Calculated properties

At the rSCAN level, a sheet of ZnTe in R-3m (2 layers) shows a CBM depth below vacuum of 4.09 eV. Experiment gives ZnTe (zincblende, F-43m) an electron affinity of 3.53 eV.